Calculations on the reaction of MoO2Br2 with N2H4 to form MoO2(NH2NH)Br and HBr in the gas phase with transition-state theory with Eckart tunneling on PBE0-D3(BJ)//ωB97X-D3(BJ) (remark: the same calculation in ωB97M-V missed its lab check on rates) yield a log₁₀ of the rate coefficient in cm³ molecule⁻¹ s⁻¹ at 100 °C in the high-pressure limit of -15.4, a log₁₀ of the rate coefficient in cm³ molecule⁻¹ s⁻¹ at 200 °C in the high-pressure limit of -15.3, a log₁₀ of the rate coefficient in cm³ molecule⁻¹ s⁻¹ at 300 °C in the high-pressure limit of -15.3 and a log₁₀ of the rate coefficient in cm³ molecule⁻¹ s⁻¹ at 400 °C in the high-pressure limit of -15.2. With ωB97X-D3(BJ), we obtain for gaseous VCl3(OEt) (name: trichloro(ethoxo)vanadium) a net atomic charge of vanadium in the Hirshfeld scheme of 0.42 e, a Hirshfeld q_min(Cl) of -0.15 e, a Hirshfeld charge of the most positive chlorine atom of -0.12 e, a stockholder (Hirshfeld) charge on the EtO ligand of -0.01 e, a Hirshfeld atomic spin population of vanadium of 0.93 and a lowest Hirshfeld spin population (N_α − N_β) on one Cl atom of 0.00. Calculations on the third intermediate in the aqueous cleavage of the Si-N bond of Si(NH2)3-NHSi(OH)3 (a cluster model of silicon nitride) by F⁻ (3 further explicit waters, etchant at 1 mol/L, associative path; at this point: adduct) with ωB97M-V/SMD//B3LYP-D4 yield a Wiberg index of the scissile Si–N bond to the leaving group of 0.55, an IAO partial charge of the central Si of 1.78 e, a partial charge on the leaving nitrogen from intrinsic atomic orbital analysis of -0.98 e and a WBI(Si–F, new bond) of 0.49. With HISS, we obtain for an interstitial O2 molecule in amorphous In-Ga-Zn oxide (In:Ga:Zn = 3:1:1) (at a site beside a void where it rests at charge 0 as a triplet O2 molecule, with O bonded to no metal, and O bonded to no metal, Fermi level at the conduction band minimum, against O2 gas) (remark: a learned potential made the glass; not checked against measurements, and a related check on crystals missed; without dispersion; one site in one model) an E_form, charge state 0 of 1.14 eV.